First-principles data

MgZn3Si4N8 in #5
functional: G0W0+BSE
589 nm refractive index with excitonic contributions included: 2.284

Ga2Ge2O7 in #15
functional: HSE06+BSE
589 nm refractive index with excitonic contributions included: 1.885

Mg4SnGe3N8 in P1
functional: HSE06+BSE
589 nm refractive index with excitonic contributions included: 2.308

BaNaSeF in #129
functional: HSE06+BSE
589 nm refractive index with excitonic contributions included: 2.235

tetragonal SiS2
functional: HSE06+BSE
589 nm refractive index with excitonic contributions included: 2.514

strontium hafnium oxide Sr6HfO8 in #225
functional: HSE06+BSE
589 nm refractive index with excitonic contributions included: 1.977

ZnCN2 in R-3m
functional: G0W0+BSE
589 nm refractive index with excitonic contributions included: 2.095

GaSi3C3N in #6
functional: HSE06+BSE
589 nm refractive index with excitonic contributions included: 2.655